Simulation summary

aqueous [Ag(C3H4N2)(OH)], linear, singlet, ligand bound by 1 ring N, protonated at ring N; ligand, in any protonation state: pyrazole
functional: ωB97M-V/SMD//B3LYP-D4 with no outer waters
Ag-N(ring) bond order (Wiberg): 0.28
silver–hydroxo Wiberg bond order (WBO): 0.32